1. 4H-SiC, Mg at the Si position complexed with vanadium at the Si position, 4H polytype, charge 0, spin 1/2, on the hexagonal site of Si and the quasi-cubic site of Si, about C1 symmetry, nucleus: Si with 4 C at 1.86 to 1.89 Å, 1.86 Å from the atom with the most spin: PBEsol on HSE06 geometries (remark: the isotropic part lacks core polarization) ²⁹Si Fermi contact term 14.9 MHz, ²⁹Si dipolar hyperfine coupling T (A∥ = a$_{iso}$ + 2T) -0.16 MHz
2. diamond cubic Si (Fd-3m), Bi on Si's site next to a vacancy of Si, charge 0, spin 1/2, about Cs symmetry, nucleus: Si with 4 Si at 2.36 Å, 3.83 Å from the atom with the most spin, mean of 2 alike: HSE06 (remark: the ground state is unsure; may be spin-contaminated; the isotropic part lacks core polarization) ²⁹Si Fermi contact term -24.0 MHz, ²⁹Si dipolar hyperfine coupling T (A∥ = a$_{iso}$ + 2T) -4.42 MHz
3. zinc-blende Si$_{0.5}$Ge$_{0.5}$, Co at the Si position, an ordered alloy, charge -1, spin 1, about Cs symmetry, nucleus: Si with 4 Ge at 2.39 to 2.41 Å, 3.92 Å from the atom with the most spin, mean of 2 alike: PBEsol on HSE06 geometries (remark: the isotropic part lacks core polarization) ²⁹Si Fermi contact term -8.37 MHz, ²⁹Si dipolar hyperfine coupling T (A∥ = a$_{iso}$ + 2T) -1.07 MHz
4. zircon-type ZrSiO$_4$, Zr monovacancy, charge -1, spin 1/2, about C1 symmetry, nucleus: Si with 4 O at 1.58 to 1.66 Å, 3.25 Å from the atom with the most spin: DD-PBE0 on HSE06 geometries (remark: this charge is never the stable one; the state is in doubt; the isotropic part lacks core polarization) ²⁹Si Fermi contact term 0.62 MHz, ²⁹Si dipolar hyperfine coupling T (A∥ = a$_{iso}$ + 2T) -0.36 MHz
5. beta-Si$_3$N$_4$, Si–Ti defect pair ($\mathrm{Si_{N}}$–$\mathrm{Ti_{Si}}$), charge 0, spin 1/2, on the N site with 3 Si at a mean 1.73 Å, about Cs symmetry, nucleus: Si with 4 N at 1.71 to 1.75 Å, 3.62 Å from the atom with the most spin, mean of 2 alike: r2SCAN on HSE06 geometries (remark: the isotropic part lacks core polarization) ²⁹Si Fermi contact term -5.36 MHz, ²⁹Si dipolar hyperfine coupling T (A∥ = a$_{iso}$ + 2T) -0.49 MHz
6. sinoite (Si$_2$N$_2$O), Ni at the Si position, charge -1, spin 3/2, about C1 symmetry, nucleus: Si with 1 O at 1.59 Å and 3 N at 1.73 to 1.74 Å, 3.15 Å from the atom with the most spin: DD-PBE0 on HSE06 geometries (remark: the isotropic part lacks core polarization) ²⁹Si Fermi contact term -4.47 MHz, ²⁹Si dipolar hyperfine coupling T (A∥ = a$_{iso}$ + 2T) -0.99 MHz
7. HfSiO$_4$ (I4$_1$/amd), Ni at the Hf position, charge -1, spin 3/2, about Cs symmetry, nucleus: Si with 4 O at 1.62 Å, 2.82 Å from the atom with the most spin: HSE06 (remark: the isotropic part lacks core polarization) ²⁹Si Fermi contact term 5.43 MHz, ²⁹Si dipolar hyperfine coupling T (A∥ = a$_{iso}$ + 2T) 0.53 MHz
8. α-quartz SiO2 (P3221), Tc on Si's site, charge -1, spin 2, about C2 symmetry, nucleus: Si with 4 O at 1.58 to 1.63 Å, 3.19 Å from the atom with the most spin, mean of 2 alike: DD-PBE0 on HSE06 geometries (remark: the isotropic part lacks core polarization) ²⁹Si Fermi contact term -4.91 MHz, ²⁹Si dipolar hyperfine coupling T (A∥ = a$_{iso}$ + 2T) -0.67 MHz
9. α-Al2O3 (R-3c), Si on Al's site next to Si on Al's site, charge +1, spin 1/2, about C1 symmetry, nucleus: Si with 6 O at 1.70 to 1.89 Å, part of the defect, 3.77 Å from the atom with the most spin: HSE06 (remark: this charge is never the stable one; the isotropic part lacks core polarization) ²⁹Si Fermi contact term -28.4 MHz, ²⁹Si dipolar hyperfine coupling T (A∥ = a$_{iso}$ + 2T) -1.19 MHz
10. monoclinic HfO$_2$ (P2$_1$/c), F–Si defect pair ($\mathrm{F_{O}}$–$\mathrm{Si_{Hf}}$), charge 0, spin 1/2, on the O site with 3 Hf at a mean 2.08 Å, about C1 symmetry, nucleus: Si with 3 O at 1.68 to 1.72 Å, part of the defect and with the most spin: DD-PBE0 on HSE06 geometries (remark: the isotropic part lacks core polarization) ²⁹Si Fermi contact term -1891 MHz, ²⁹Si dipolar hyperfine coupling T (A∥ = a$_{iso}$ + 2T) -56.7 MHz